First-principles data

1. β-trisilicon tetranitride, iridium interstitial defect, μ_tot(q = -2) = 1 μB, μ_tot(q = -3) = 0 μB, q = -2 in a metastable atomic configuration: r2SCAN (remark: one charge is never the lowest (negative U)) configuration-coordinate difference ΔQ between the q = -2 and q = -3 equilibrium geometries 3.08 amu^½ Å, largest single-atom relaxation between charge states -2 and -3 0.26 Å